DFT results

| crystal | space group | case | functional | density of electronic states g(E) within roughly 0.2 eV on either side of the Fermi level [states/eV per atom] |
|---|---|---|---|---|
| Al2Ca3Si2 | Immm, No. 71 | (010) facet, 6.7 Å thick film | r²SCAN | 0.520 |
| Hf3Te2 | I4/mmm, No. 139 | - | DFT-LDA | 0.551 |
| Co2GaGe2 | P-3m1 | (0001) surface, 18.9 Å film | GGA-PBEsol | 0.393 |
| Au4HfSc | - | (010)-oriented film, thickness ≈ 9 Å, indexed as {100} in the underlying tetragonal cell, Pt substituted for the outermost Au | r²SCAN | 0.579 |
| Al3Co2Ti3 | P-62m, No. 189 | (10-10) facet, 5.8 Å thick film | r²SCAN | 0.947 |
| CN2Ti2V | I4/mmm, No. 139 | - | DFT-LDA | 0.411 |
| Br6Fr2Nb | Fm-3m, No. 225 | (111) facet, 12.4 Å thick film | r2SCAN+SOC | 1.275 |
| CaIn2Ni2 | I4/mmm, No. 139 | - | r²SCAN | 0.613 |
| InZr2 | C2/m, No. 12 | (001) facet, 13.8 Å thick film | HSE03 | 0.795 |
| Sc3Y4 | I4/mmm, No. 139 | - | optPBE-vdW | 1.669 |
| AgInSn3 | C2/m, No. 12 | (110) facet, 12.7 Å thick film | GGA-PBEsol | 0.475 |
| Ru3V | Pm-3m, No. 221 | (111) facet, 13.0 Å thick film | vdW-DF-cx | 1.100 |